DFT results

DFT-r2SCAN predicts that Fe3Rh4Cu in R-3m has a shear modulus of elasticity of 92.3 GPa, a Young's modulus of 242 GPa, a Poisson's coefficient ν of 0.31, a D_calc of 10.1 g/cc, a K of 216 GPa and an elastic anisotropy index Aᵁ of 0.79.